First-principles data

A Cu interstitial defect (Cuᵢ) in wurtzite gallium mononitride (P6₃mc) (charge state +1) was studied in r2SCAN meta-GGA (remark: such values missed their lab check, which had only other elements), where its initial-state ΔE_B(Ga 2p) w.r.t. perfect crystal (avg. of 5 atoms at r = 2.4 Å from defect center, lower-valued of 2 site types at this r) equals 0.70 eV and its Ga 2p BE shift vs. defect-free bulk in the initial-state approximation (single atom 2.4 Å from the defect centre, higher-valued of 2 environments at this distance) equals 0.74 eV.

Sb at the Ga position (Sb_Ga) in indium gallium zinc oxide (P2/m) (row-ordered Ga/Zn, charge state +2) was studied in r2SCAN meta-GGA (remark: such values missed their lab check, which had only other elements), where its ΔE_B(Ga 2p) w.r.t. perfect bulk (initial-state approx., 1 atom, 3.2 Å from defect center) equals 1.06 eV, its initial-state chemical shift of the Zn 2p binding energy with respect to the defect-free host, averaged over 2 atoms located 3.3 Å from the center of the defect equals 1.04 eV, its initial-state chemical shift of the Ga 2p binding energy with respect to the defect-free host, averaged over 2 atoms located 3.4 Å from the center of the defect equals 0.81 eV, its initial-state chemical shift of the Zn 2p binding energy with respect to the defect-free host, averaged over 4 atoms located 3.4 Å from the center of the defect equals 0.77 eV and its ΔE_B(In 3d) w.r.t. perfect bulk (initial-state approx., 1 atom, 3.7 Å from defect center) equals 0.65 eV.